First-principles data

CHfNNb (space group Pmma, #51) by PET-MAD-S 1.6 (machine-learned potential) => minimum optical phonon frequency ω_min at the Γ point (imaginary modes negative) 128.7 cm⁻¹
fluorite-type barium difluoride by PBEsol => highest Gamma-point phonon wavenumber of the calculated cell 242.7 cm⁻¹